We ran PET-OMat-S (machine-learned potential) on a sheet of TiSeTe and found that its mean in-plane Young's modulus of the sheet is 44.09 N/m.
We ran rev-vdW-DF2 on trigonal W2S3Se in P3m1 and found that its computed band gap is 0.82 eV.
We ran LDA on monoclinic Sn4SSeTe2 in C2/m and found that its energy of formation is -0.36 eV per atom.
When Ga-II in I-43d is calculated with PBE+D4, the density of states within about 0.2 eV of the Fermi level is 0.396 states/eV per atom.
When HfZr3S8 in P-42m (at 6 GPa) is calculated with GGA-PBE, the computed band gap is 0.91 eV.
We ran LDA on rhombohedral CsGeCl3 in R3m (-0.75% uniaxial strain along [1-100]) and found that its computed smallest direct gap is 1.930 eV.
When rhombohedral Zn5S3SeTe in R3m is calculated with GGA-PBE, the energy of formation is -0.66 eV per atom.
When double perovskite Ba2ScNbO6 in Fm-3m is calculated with GGA-PBE, the volume is 14.2 Å³ per atom.